DFT results

[r2SCAN] Li2MgCdP2 (I-42d, tetragonal): Debye velocity v_D = 4.06 km/s, max. P-wave velocity V_P over all directions = 6.05 km/s, minimum sound velocity over all directions = 3.61 km/s, polycrystalline acoustic impedance = 19.3 MRayl, Cahill minimum thermal conductivity κ_min at 300 K = 0.94 W/(m·K)